Simulation summary

At the DFT-r2SCAN level, the (1 0 0) surface of A15 V3Au in Pm-3n, no. 223 (a half-occupied layer of V termination above V2Au) shows a γ_avg of 2.37 J/m² and an azimuthally averaged mean surface stress (tensile > 0) of 0.9 N/m.

At the DFT-r2SCAN level, the (110) surface of ScTiFe4 in F-43m (ending in 2 Fe over ScTiFe2 and, on the other side, ending in ScTiFe2 over 2 Fe) shows a γ_avg of 2.43 J/m² and an azimuthally averaged mean surface stress (tensile > 0) of 1.2 N/m.

According to DFT-r2SCAN, the (1 0 0) surface of Ag3 Ca1 La2 in P4/mmm, no. 123 (CaLa2 termination above 3 Ag and, on the other side, 3 Ag termination above CaLa2) has a γ_avg of 0.95 J/m² and an azimuthally averaged mean surface stress (tensile > 0) of 0.5 N/m.

At the DFT-r2SCAN level, the (1 1 0) surface of C15 LuFe2 (a half-occupied layer of Fe termination above LuFe) shows a γ_avg of 1.83 J/m² and an azimuthally averaged mean surface stress (tensile > 0) of 0.7 N/m.

At the DFT-r2SCAN level, the (0 1 0) surface of Ca3 Ir1 O6 Sr1 in C2, no. 5 (2 Sr termination above 2 O and, on the other side, Ca2O2 termination above Ca) shows a γ_avg of 0.92 J/m² and an azimuthally averaged mean surface stress (tensile > 0) of -0.2 N/m.

According to DFT-r2SCAN, the (10-11) surface of Mn1 Nb4 S8 in P6_3/mmc, no. 194 (a half-occupied layer of S termination above Mn, 2 S, 2 S and 4 Nb and, on the other side, a half-occupied layer of S termination above 2 S and 4 Nb) has a γ_avg of 0.88 J/m² and an azimuthally averaged mean surface stress (tensile > 0) of 1.1 N/m.

According to DFT-r2SCAN, the (10-10) surface of Ga3 Ti2 Zr3 in P6_3/mcm, no. 193 (Zr termination above Ti and, on the other side, ZrGa termination above Zr) has a γ_avg of 1.92 J/m² and an azimuthally averaged mean surface stress (tensile > 0) of 1.6 N/m.

According to DFT-r2SCAN, the (0 1 0) surface of Au3 Tm1 in Pmmn, no. 59 (TmAu termination above 2 Au and, on the other side, 2 Au termination above TmAu) has a γ_avg of 1.22 J/m² and an azimuthally averaged mean surface stress (tensile > 0) of 0.9 N/m.

According to r²SCAN+rVV10, the (1 0 1) surface of Ag2 Hg1 S4 Sn1 in I-42m, no. 121 (a half-occupied layer of Hg termination above S) has a γ_avg of 0.44 J/m² and an azimuthally averaged mean surface stress (tensile > 0) of 0.1 N/m.

At the DFT-r2SCAN level, the (100) surface of Hf6Co16Si7 in Fm-3m (ending in 4 Co over Hf and, on the other side, ending in 4 Co over Hf4Si3) shows a γ_avg of 2.81 J/m² and an azimuthally averaged mean surface stress (tensile > 0) of 1.2 N/m.

According to DFT-r2SCAN, the (1 0 1) surface of Ag2 B1 Ga1 Se4 in I-4, no. 82 (Ag termination above Se and, on the other side, Se termination above B) has a γ_avg of 0.28 J/m² and an azimuthally averaged mean surface stress (tensile > 0) of 0.3 N/m.

At the DFT-r2SCAN level, the (0 1 0) surface of Ba1 Mg2 O7 Ti2 in Imm2, no. 44 (O termination above 2 Mg and, on the other side, TiO2 termination above BaO) shows a γ_avg of 1.22 J/m², an energy of occupied surface states above the valence band maximum of 0.61 eV and an azimuthally averaged mean surface stress (tensile > 0) of 3.1 N/m.

At the DFT-r2SCAN level, the (1 0 1) surface of Ga2 Ni1 Zr1 in I4mm, no. 107 (3 Zr termination above 2 Ni and, on the other side, Ni termination above Ga) shows a γ_avg of 1.80 J/m² and an azimuthally averaged mean surface stress (tensile > 0) of 2.8 N/m.

At the DFT-r2SCAN level, the (10-10) surface of Fe2 Ga3 Ti3 in P-62m, no. 189 (Ga termination above Fe and, on the other side, TiGa termination above Ga) shows a γ_avg of 1.65 J/m² and an azimuthally averaged mean surface stress (tensile > 0) of 1.7 N/m.

According to DFT-r2SCAN, the (1 0 1) surface of Ba2 Co1 Cu2 O2 S2 in I4/mmm, no. 139 (a half-occupied layer of Ba termination above O and, on the other side, a half-occupied layer of Ba termination above Cu) has a γ_avg of 0.77 J/m² and an azimuthally averaged mean surface stress (tensile > 0) of 0.1 N/m.

At the DFT-r2SCAN level, the (1 1 0) surface of Rh5 Sr8 in Pm-3m, no. 221 (Sr3Rh2 (out of Sr4Rh2) termination above Sr4Rh3 and, on the other side, Sr (out of Sr4Rh2) termination above Sr4Rh3) shows a γ_avg of 0.61 J/m² and an azimuthally averaged mean surface stress (tensile > 0) of 0.5 N/m.

According to DFT-r2SCAN, the (1 0 0) surface of Hf2 Nb1 Sb1 in P4/mmm, no. 123 (2 Hf termination above NbSb and, on the other side, NbSb termination above 2 Hf) has a γ_avg of 2.03 J/m² and an azimuthally averaged mean surface stress (tensile > 0) of 2.0 N/m.

At the DFT-r2SCAN level, the (110) surface of Ti5CuSb2 in I4/mcm (ending in Ti2Sb2 over 2 Ti and, on the other side, ending in 2 Ti over Sb) shows a γ_avg of 1.54 J/m² and an azimuthally averaged mean surface stress (tensile > 0) of 1.3 N/m.

At the DFT-r2SCAN level, the (1 1 1) surface of C8 Ta1 Ti7 in Fm-3m, no. 225 (a half-occupied layer of Ti termination above 4 C) shows a γ_avg of 4.48 J/m² and an azimuthally averaged mean surface stress (tensile > 0) of -1.5 N/m.

At the DFT-r2SCAN level, the (1 0 0) surface of Co7 Fe9 in Pm-3m, no. 221 (4 Co termination above 4 Fe and, on the other side, 4 Fe termination above FeCo3) shows a γ_avg of 3.02 J/m² and an azimuthally averaged mean surface stress (tensile > 0) of 2.7 N/m.

According to DFT-r2SCAN, the (100) surface of HfTaFe4 in F-43m (ending in Hf over 2 Fe and, on the other side, ending in 2 Fe over Ta) has a γ_avg of 2.83 J/m² and an azimuthally averaged mean surface stress (tensile > 0) of 2.2 N/m.

According to DFT-r2SCAN, the (1 1 0) surface of Cu2 S3 Sn1 in Cc, no. 9 (Cu termination above S, Cu and S and, on the other side, S termination above Cu) has a γ_avg of 0.44 J/m² and an azimuthally averaged mean surface stress (tensile > 0) of -0.1 N/m.

At the r²SCAN+rVV10 level, the (1 1 0) surface of Ag1 Al1 Cd2 Se4 in I-42m, no. 121 (Se termination above 2 Cd and, on the other side, AgAlSe2 termination above Se) shows a γ_avg of 0.52 J/m² and an azimuthally averaged mean surface stress (tensile > 0) of 0.5 N/m.

According to DFT-r2SCAN, the (2 1 1) surface of Cu7 O12 Y1 in Im-3, no. 204 (O termination above O) has a γ_avg of 1.43 J/m² and an azimuthally averaged mean surface stress (tensile > 0) of 0.7 N/m.